Simulation summary

UCdSr₂O₆ (P2₁/c, no. 14) (at 300 K) was studied in r²SCAN, where its lattice thermal conductivity within one 100 nm grain (a) equals 2.2 W/(m K), its lattice thermal conductivity within one 100 nm grain (b) equals 2.1 W/(m K) and its lattice thermal conductivity within one 100 nm grain (c) equals 2.1 W/(m K).

Within HSE06 with spin–orbit coupling, NbCu₃O₄ (I-42m, no. 121) is found to have a undoped conductivity over relaxation time (a, 900 K) of 0.0042 ×10¹⁸ per Ω m s and a undoped conductivity over relaxation time (c, 900 K) of 0.0044 ×10¹⁸ per Ω m s.

TiO (titanium monoxide) (P-62m, no. 189) was studied in r2SCAN+U, where its vibrational free energy (50 K) equals 71 meV/atom, its vibrational free energy (100 K) equals 71 meV/atom, its vibrational free energy (200 K) equals 66 meV/atom, its vibrational free energy (298 K) equals 53 meV/atom, its vibrational free energy (600 K) equals -19 meV/atom and its vibrational free energy (1000 K) equals -170 meV/atom.

Within r²SCAN, Be₂Na₂Si₃O₉ (Pnma, no. 62) (remark: without LO-TO splitting) is found to have a top optical phonon of 1176 cm⁻¹.

MgHgZn2Se4 (I-42m) was studied in r2SCAN+rVV10 and r2SCAN, where its largest longitudinal e equals 0.24 C/m², its largest longitudinal d equals 4.2 pC/N, its largest shear d equals 8.7 pC/N, its size of hydrostatic d equals 0.0 pC/N, its largest longitudinal g equals 43.4 mV m/N and its largest thickness coupling k2 equals 0.6 %.

pyrochlore cadmium pyroantimonate was studied in r²SCAN, where its highest phonon frequency equals 850 cm-1, its mean phonon frequency equals 352 cm-1, its Debye temperature of the mean phonon frequency equals 676 K, its widest phonon gap equals 101 cm-1, its zero point energy equals 65.5 meV/atom and its isochoric specific heat at 298 K equals 0.363 J/(g K).

Electrons in ordered CaSe₀.₅S₀.₅ (P4/nmm, no. 129) was studied in HSE06 with spin–orbit coupling, where its Seebeck coefficient at 300 K (doping 1e+18 per cm³) equals -493 μV/K, its Seebeck coefficient at 300 K (doping 1e+19 per cm³) equals -297 μV/K, its Seebeck coefficient at 300 K (doping 1e+20 per cm³) equals -122 μV/K and its Seebeck coefficient at 300 K (doping 1e+21 per cm³) equals -31 μV/K.

Ba₂BN₂F (Pnma, no. 62) was studied in r²SCAN, where its mean phonon frequency (Ba) equals 96 cm-1, its mean phonon frequency (B) equals 769 cm-1, its mean phonon frequency (N) equals 447 cm-1 and its mean phonon frequency (F) equals 220 cm-1.

Within HSE06 with spin–orbit coupling, electrons in Sr3Pt2O6 (C2/c) (remark: The electrons are so heavy that they may hop rather than move in bands, which the calculation assumes) is found to have a Seebeck coefficient at 600 K (doping 1e+18 per cm³) of -796 μV/K, a Seebeck coefficient at 600 K (doping 1e+19 per cm³) of -598 μV/K, a Seebeck coefficient at 600 K (doping 1e+20 per cm³) of -399 μV/K and a Seebeck coefficient at 600 K (doping 1e+21 per cm³) of -198 μV/K.

Within HSE06 with spin–orbit coupling, CdIn₂Se₄ (cadmium indium selenide) (I-42m, no. 121) is found to have a undoped conductivity over relaxation time (900 K) of 0.00028 ×10¹⁸ per Ω m s.

Fe₂YBa₃O₉ (P3m1, no. 156) was studied in r2SCAN+U and HSE06 (remark: signs depend on the cell's orientation), where its piezoelectric strain coefficient (d15) equals -3.3 pC/N, its piezoelectric strain coefficient (d22) equals 0.7 pC/N, its piezoelectric strain coefficient (d31) equals -1.9 pC/N and its piezoelectric strain coefficient (d33) equals 0.4 pC/N.

Within r²SCAN, ErNaO₂ (R-3m, no. 166) (at 600 K) is found to have a frequency below which heat is carried in 100 nm grains (50%) of 98 cm-1 and a frequency below which heat is carried in 100 nm grains (90%) of 199 cm-1.

Electrons in AgSbS (Pnma) was studied in r2SCAN with spin–orbit coupling (remark: The undoped crystal's own electrons and holes change the coefficient by 10 μV/K or more up to 10¹⁸ per cm³ at 300 K, up to 10¹⁹ at 600 K and up to 10²⁰ at 900 K, and the second set's often at heavier doping and lower temperature too. Those values hang on the gap, and on giving electrons and holes the same relaxation time. r2SCAN usually makes a gap too narrow. HSE06 gives these bands a gap of 0.70 eV), where its Seebeck coefficient at 300 K (doping 1e+18 per cm³) equals -507 μV/K, its Seebeck coefficient at 300 K (doping 1e+19 per cm³) equals -328 μV/K, its Seebeck coefficient at 300 K (doping 1e+20 per cm³) equals -136 μV/K and its Seebeck coefficient at 300 K (doping 1e+21 per cm³) equals -24 μV/K.

Within r²SCAN, Ga-jadeite (GaNaSi₂O₆) (remark: without LO-TO splitting) is found to have a top optical phonon of 1062 cm⁻¹.

SrMgF₄ (strontium magnesium fluoride) (Cmc2₁, no. 36) was studied in r²SCAN, where its largest harvesting figure equals 22.0 GPa.

Na3NiH5 (Cmcm) was studied in r²SCAN, where its highest phonon frequency equals 1905 cm-1, its mean phonon frequency equals 597 cm-1, its Debye temperature of the mean phonon frequency equals 1145 K, its widest phonon gap equals 451 cm-1, its zero point energy equals 111.0 meV/atom and its isochoric specific heat at 298 K equals 1.07 J/(g K).